formula; case; theory; mean bond length from Zr to the ligand's alcohol O [Å]; mean bond length from Zr to the ligand's alcohol OH [Å]; mean bond length from Zr to hydroxide [Å]; mean bond length from Zr to water [Å]; number of hydrogen bonds donated to the outer waters; number of hydrogen bonds accepted from the outer waters
uncharged aqueous species [Zr(C2H5O2)(OH)3(H2O)]; "octahedral, singlet, ligand bound by 1 alcohol O and 1 alcohol OH, protonated at coordinated alcohol O; ligand, in any protonation state: ethylene glycol"; B3LYP-D4/C-PCM with 12 explicit outer waters; 2.100; 2.314; 2.036; 2.300; 6; 6